First-principles data

compound  case  functional  remark  log10 of the rate coefficient in s⁻¹ for crossing the barrier out of the adsorbed state at 800 °C
bare silicon (001) wafer surface, 2×1 reconstructed  reaction SiH4(g) → SiH3* + H* (dissociative adsorption) at the two atoms of one dimer (bare Si and bare Si), 2.36 nm² cell  transition-state theory on rev-vdW-DF2//r²SCAN+rVV10  r2SCAN+rVV10 missed its lab check on barriers  10.6